formula, theory, shortest interatomic distance across the interface [Å], interface dipole [eV]
P6_3/mmc Pt2Si3 (10-10)/I-42d AgAlTe2 (103) interface, r2SCAN+rVV10, 2.41, -0.07
Pm-3m SrTl(100) on P63mc AlN(10-10), r2SCAN+rVV10, 2.37, -0.06